DFT results

Q: What does r2SCAN meta-GGA give for CePt5P (space group P4/mmm)?
A: The ΔHf is -0.8 eV per atom.

Q: What does r2SCAN meta-GGA give for Zr2TaB6 (space group P6/mmm)?
A: The magnetization M is 0.0 μB per atom.